DFT results

Formula  System  Method  Remark  Result
a-Si3N4 with 4.3 F/nm² and 4.3 NH/nm²  Al atom (bonded to 3 C, and to N of the surface) of intact adsorbed AlMe3, adsorbed at a surface density of 0.86 × 10¹⁴ per cm²  HSE06 ΔSCF on r2SCAN+rVV10 geometries  not checked against measurements; one small patch, and a learned potential made the glass; the surface is metastable, as it has a lower form  core-level Al 2p3/2 binding-energy shift (relative to Al bonded to 3 C in gaseous AlMe3) -2.62 eV
bare non-crystalline Al2O3  surface Al atom (bonded to 3 O, and to S of the adsorbate; 0.2 Å below the adsorbate-free surface's top heavy atom) beside intact adsorbed EtSH, adsorbed at a surface density of 0.90 × 10¹⁴ per cm²  r2SCAN ΔSCF on r2SCAN+rVV10 geometries  its lab check passed, but had no case like this; one small patch, and a learned potential made the glass; at best metastable, as a reacted form is lower  core-level Al 2p3/2 binding-energy shift (relative to the substrate's own line) -0.70 eV; initial-state part of the Al 2p3/2 shift (relative to the substrate's own line) -0.86 eV; final-state (screening) part of the Al 2p3/2 shift (relative to the substrate's own line) 0.16 eV
clean (10-10) surface of AlN  surface Al atom (bonded to 3 N, and to Cl of the adsorbate; level with the adsorbate-free surface's top heavy atom; one of 2 alike) beside reacted Si2Cl6 (split into Cl4Si2 (on Al and N) and 2 × Cl (on Al)), adsorbed at a surface density of 1.08 × 10¹⁴ per cm²  HSE06 ΔSCF on r2SCAN+rVV10 geometries  its lab check passed, but had no case like this; other products may be lower  core-level Al 2p3/2 binding-energy shift (relative to the substrate's own line) 1.80 eV